Simulation summary

ScPdIn₂ in #63
functional: r²SCAN
DOS within ~0.2 eV of E_F: 0.399 states/eV per atom

Zr₄FeCu₃(110) surface in #123, 9.0 Å slab
functional: GGA-PBEsol
DOS within ~0.2 eV of E_F: 1.053 states/eV per atom
spin polarisation of the electronic states near the Fermi level: -3.76 %
maximum spin magnetic moment on a single atom: 0.082 μ_B

Au₂Ag(100) surface in #62, 11.6 Å slab
functional: GGA-PBEsol
DOS within ~0.2 eV of E_F: 0.319 states/eV per atom

CaC12 in P6/mmm, sheet, 1 layer
functional: DFT-LDA
DOS within ~0.2 eV of E_F: 0.191 states/eV per atom

MgZr₂Mo(110) surface in #123, 9.6 Å slab
functional: HSE12s
DOS within ~0.2 eV of E_F: 0.989 states/eV per atom

CoCu₅Sn₆(112̄0) surface in #148, 3.5 Å slab
functional: BEEF-vdW
remark: doubtful
DOS within ~0.2 eV of E_F: 0.496 states/eV per atom

Sr2MgZn in P4/mmm, (110) surface, 13.7 Å film
functional: rev-vdW-DF2
DOS within ~0.2 eV of E_F: 0.808 states/eV per atom

SrInAlGe₂(112̄0) surface in #156, 6.5 Å slab
functional: GGA-PBEsol
DOS within ~0.2 eV of E_F: 0.291 states/eV per atom

FeRh2Al8, (001) film, about 11 Å thick (on the ordered crystal's own axes), with In for the outermost Al
functional: HISS
DOS within ~0.2 eV of E_F: 0.178 states/eV per atom

MoFe₄(101) surface in #139, 8.4 Å slab
functional: WC
DOS within ~0.2 eV of E_F: 1.012 states/eV per atom
spin polarisation of the electronic states near the Fermi level: -23.58 %
maximum spin magnetic moment on a single atom: 3.063 μ_B

Ca2AlSi in Amm2, (010) surface, 15.5 Å film
functional: DFT-LDA
DOS within ~0.2 eV of E_F: 0.487 states/eV per atom

Ti₂In(010) surface in #63, 14.4 Å slab
functional: r²SCAN
DOS within ~0.2 eV of E_F: 1.163 states/eV per atom

Ca₃Co₄Ga₂(010) surface in #12, 4.1 Å slab
functional: r²SCAN
DOS within ~0.2 eV of E_F: 0.576 states/eV per atom
spin polarisation of the electronic states near the Fermi level: -37.59 %
maximum spin magnetic moment on a single atom: 1.795 μ_B

BaAuAgGe₂ in #119
functional: TASK
DOS within ~0.2 eV of E_F: 0.323 states/eV per atom

Co₂Ni₃(110) surface in #139, 6.9 Å slab
functional: WC
DOS within ~0.2 eV of E_F: 1.235 states/eV per atom
spin polarisation of the electronic states near the Fermi level: -74.11 %
maximum spin magnetic moment on a single atom: 1.858 μ_B

Zr₅Ti₄Ir₄(110) surface in #87, 7.5 Å slab
functional: HSE12
DOS within ~0.2 eV of E_F: 0.443 states/eV per atom